Calculated properties

According to ωB97M-V/C-PCM//B3LYP-D4, Si-N bond breaking by 2 HF (aqueous, Si3N4 cluster model SiF₃-NHSiH₃) (3 additional explicit water molecules, 1 M preassociated etchant, associative pathway) (remark: this method missed its lab check; no saddle was found, so a constrained structure stands in for it) has a free energy of the Si–N bond-breaking transition state TS4 relative to the isolated reactants at 25 °C of -6.0 kJ/mol.
According to HSE06 ΔSCF, a Si atom (bonded to 1 H at 1.69 Å and 4 Si at 2.34 to 2.54 Å; bonded to the added H; 8.0 Å into the Si from the other interface) at interstitial H (charge -1; 8.9 Å into the Si from the interface) in a stack of SiO₂ film on the Si(001) substrate (remark: atoms' shifts narrowly missed their lab check; one small model of the interface; the frozen core made Si's shifts 12% too large in test molecules) has a Si 2p core-level shift relative to the same atom in the defect-free structure of -0.49 eV.
According to r2SCAN ΔSCF on r2SCAN+rVV10 geometries, an O atom (bonded to 2 H, and to Zr of the surface; donating an H bond to O) of intact adsorbed H2O on bare, unpassivated (1̄11) surface of the monoclinic polymorph of ZrO₂ (coverage = 0.75/nm2) (remark: not checked against measurements; at best metastable, as a reacted form is lower) has a ΔBE(O 1s) vs. gas-phase H₂O (reference O bonded to 2 H) of -1.70 eV, an initial-state contribution to the O 1s core-level shift relative to O bonded to 2 H in gas-phase H₂O of 1.02 eV and a core-hole screening part of the O 1s CLS relative to O coordinated to 2 H in an isolated H₂O molecule of -2.72 eV.
According to HSE06 on r2SCAN+rVV10 geometries, Hf₀.₂₅Zr₀.₇₅O₂ in the antipolar Pbca structure with a cation-site Ti doping level of 6.25% (zero external stress, random alloy modelled by one Zr₂₃Hf₇Ti₂O₆₄ SQS) (remark: not checked against measurements) has a computed Eg (counting any defect levels) of 4.66 eV.
According to PBE0-D3(BJ)/SMD//B3LYP-D4, the aqueous cleavage of the Ga-Sb bond of GaCl2(H2O)-SbH2 (a cluster model of GaSb) by OH⁻ (3 further explicit waters, etchant at 1 mol/L, hydrolysis) (remark: this method missed its lab check; includes the metal's uptake of water; the metal may hold too few waters) has a complexation free energy at 25 °C (reactant complex minus separated reactants) of -61.9 kJ/mol, a free energy ΔG at 25 °C of the first activated complex, in which Ga-O forms as Ga-Sb breaks, taking the separated reactants as zero of 36.9 kJ/mol, a Gibbs energy of the intermediate relative to the separated reactants, with the bond broken and no new group other than water on the metal, 25 °C of 19.4 kJ/mol, a relative Gibbs energy of TS2 (hydrogen transfer, 25 °C, separated reactants as zero) of 24.8 kJ/mol and a G(product complex) − G(separated reactants) at 25 °C of -38.1 kJ/mol.
According to ωB97X-D3(BJ), the reactant complex of the gas-phase abstraction Hf(CH3O)4 + NH2 → Hf(CH3O)3(HCHO) + NH3 (doublet) has a C–H distance (bond broken in the reaction) of 1.11 Å, a Mayer bond order (MBO) of the C–H bond cleaved during the reaction of 0.97, a d(N–H) for the bond formed by the reaction of 4.27 Å and a N–H Mayer BO (bond made in the reaction) of 0.00.
According to r²SCAN, Ir diffusing by the vacancy mechanism in PtAl₂ (platinum dialuminide) (space group Fm3̄m, #225) (substituting for Al, as a complex with a vacant Al site) (remark: not checked against measurements; activation energies built on it missed their lab check) has an Em (3D) of 2.41 eV and an energy of the highest solute–vacancy exchange transition state above the lowest-energy solute–vacancy pair of 2.41 eV.
At the TASK on r2SCAN geometries level, In-doped wurtzite CdSe (P6₃mc) with In on 2.78% of the Cd sites (4.9×10²⁰ cm⁻³) (neutral dopant repeated periodically, cell clamped at the dopant-free r2SCAN+rVV10 lattice, SO coupling ignored) (remark: not checked against measurements) shows a spectral weight of the unfolded band at the Fermi surface of 56 %, a projection of the band onto In atoms at the Fermi surface of 21 % and a projected weight of the undoped band on the atom to be replaced, at the Fermi surface of 1.5 %.
According to r2SCAN+rVV10, the band of the O-H stretch of hydrogen-bonded OH bonded to two Hf (3 modes per cell) at the reacting site before the step N-H* + HfCl4 → N-HfCl3* + HCl on monoclinic HfO₂(001) surface after amination, with 3.8 bridging NH₂ per nm² and 3.8 bridging OH per nm² (1.1 nm² per periodic cell) (remark: such values missed their lab check in r2SCAN+rVV10; rough for a hydrogen-bonded group) has an anharmonic wavenumber estimated from a Morse potential of 2750 cm^-1.
At the ωB97M-V/SMD//B3LYP-D4 with no outer waters level, aqueous-phase [Sr(C₄H₄O₆)(OH)(H₂O)₅]− (distorted pentagonal bipyramidal, singlet, ligand bound by 1 carboxyl O, protonated at alcohol O ×2; ligand, in any protonation state: L-tartrate) shows an intrinsic atomic orbital (IAO) charge of the Sr atom of 1.79 e, a q(L-tart), IAO of -1.79 e, a mean IAO fragment charge per aquo ligand of -0.03 e, an intrinsic atomic orbital (IAO) charge of the hydroxo ligand of -0.82 e and an IAO charge on the most positive H of 0.425 e.
According to r²SCAN, an extra Y atom in amorphous Zr2Al2O7 (Fermi level at mid-gap) (remark: not checked against measurements; a learned potential made the glass) has a most stable charge state of 3 e.
According to ωB97X-D3(BJ), the product complex of the gas-phase ligand exchange TaHI4 + SiH4 → TaH2I3 + SiH3I (singlet) has a Ta–I distance (bond broken in the reaction) of 2.92 Å, a Mayer bond order (MBO) of the Ta–I bond cleaved during the reaction of 0.48, a Si–H distance (bond broken in the reaction) of 2.63 Å, a Mayer bond order (MBO) of the Si–H bond cleaved during the reaction of 0.03, a d(Ta–H) for the bond formed by the reaction of 1.74 Å and a Ta–H Mayer BO (bond made in the reaction) of 0.91.